First-principles data

Calculations on the complex formed by interstitial nitrogen and substitutional germanium on the aluminum site in 2H-aluminium nitride (Cs-symmetric defect, net charge +1) with PBEsol at r2SCAN's lattice yield a N-N bond distance at the defect site of 1.354 Å.
With r2SCAN+rVV10, we obtain for an N atom (bonded to N, and to Hf of the surface) of intact adsorbed N2 on clean (001)-oriented monoclinic HfO2 surface (θ = 0.95 nm⁻²) (remark: the surface is metastable, as it has a lower form) a length of the N–N bond of 1.09 Å, an adsorbate–substrate bond distance d(N–Hf) of 2.53 Å and a height above the topmost non-hydrogen atom of the adsorbate-free surface of 1.3 Å.